Simulation summary

When an ordered alloy with Si on 1 of 32 Ge sites in Ge in Fd-3m (neutral Ge31Si cell of symmetry I-43m) is calculated with PBEsol, the mean lattice parameter ⟨a⟩ (host-cell basis) is 5.665 Å.

We ran r2SCAN on an ordered alloy with Mn on 1 of 16 Cu sites in Cu in Fm-3m (neutral Cu15Mn cell of symmetry Im-3m) and found that its mean lattice parameter ⟨a⟩ (host-cell basis) is 3.597 Å and its local magnetic moment on Mn is 3.84 μB.

When an ordered alloy with As on 1 of 8 P sites in InP in F-43m (neutral In8P7As cell of symmetry F-43m) is calculated with RPBE, the mean lattice parameter ⟨a⟩ (host-cell basis) is 6.046 Å.